{"formula": "Li3BiZn2O6", "sg": "C2/m", "xc": "r2SCAN + SOC", "VB spin splitting [meV]": 0.00, "linear spin-splitting coefficient for holes [eV Å]": 0.00, "spin splitting of the conduction band [meV]": 0.00, "conduction-band spin-splitting coefficient α [eV Å]": 0.00}
{"formula": "calcium lead chloride (Ca2PbCl6)", "sg": "#162", "xc": "r2SCAN+rVV10", "calculated Eg^dir (with SOC) [eV]": 3.74}
{"formula": "La2Co2SnGeC", "sg": "#8", "xc": "DFT-r2SCAN", "La 5d PDOS per atom integrated over occupied states": 2.1, "La 4f PDOS per atom integrated over occupied states": 0.2, "lanthanum 4f band centre (filled states only, Fermi level at zero) [eV]": -1.92, "Co 3d PDOS per atom integrated over occupied states": 7.9, "cobalt 3d band centre (filled states only, Fermi level at zero) [eV]": -1.97, "Sn 5s PDOS per atom integrated over occupied states": 1.4}
{"formula": "Sr-Y-Zn compound SrYZn4", "sg": "#191", "xc": "DFT-r2SCAN", "calculated E_gap [eV]": 0.00}
{"formula": "ε-GaTe", "sg": "P-6m2", "xc": "r2SCAN+rVV10", "nearest-neighbour Ga–Ga distance [Å]": 2.43, "minimum gallium–tellurium bond distance d_min [Å]": 2.67}
{"formula": "Ti3CSe3", "sg": "P21/m", "xc": "DFT-r2SCAN", "Ti 3d contribution to N(EF) in states per eV per Ti atom": 0.54, "C 2p contribution to N(EF) in states per eV per C atom": 0.023, "Se 4p contribution to N(EF) in states per eV per Se atom": 0.10}
{"formula": "V-Co-Ni-Ir compound VCoNiIr", "sg": "#47", "xc": "r2SCAN + SOC", "magnetic anisotropy energy density [MJ/m³]": 3.09, "magnetic anisotropy energy (MAE) [meV per magnetic atom]": 0.46, "μ₀H_a [T]": 37, "magnetic hardness parameter √(K/(μ₀M_s²))": 9.51, "theoretical (BH)_max [kJ/m³]": 9, "spin magnetization μ₀M [T]": 0.21}
{"formula": "MgNiPt2", "sg": "P4/mmm", "xc": "DFT-r2SCAN", "minimum magnesium–platinum bond distance d_min [Å]": 2.68, "minimum nickel–platinum bond distance d_min [Å]": 2.68}
{"formula": "Rb2Ag(BF4)F2", "sg": "#1", "xc": "DFT-r2SCAN", "conduction-band effective mass at 3° from the normal to the (001) plane [m0]": 0.70, "effective electron mass along a direction 12° from [010] [m0]": 0.79, "conduction-band effective mass at 13° from the a axis [m0]": 0.80}
{"formula": "WOBr4", "sg": "I4", "xc": "r2SCAN+rVV10", "C16 [GPa]": 2.0}
{"formula": "LaRh4Sn6", "sg": "I-42m", "xc": "DFT-r2SCAN", "C11 [GPa]": 206, "C12 [GPa]": 63.4, "C13 [GPa]": 71.8, "C33 [GPa]": 226, "C44 [GPa]": 53.2, "C66 [GPa]": 33.9}
{"formula": "Sr2Eu2As2O", "sg": "I4/mmm", "xc": "r2SCAN+rVV10", "magnetic moment per atom [μ_B/atom]": 2.00}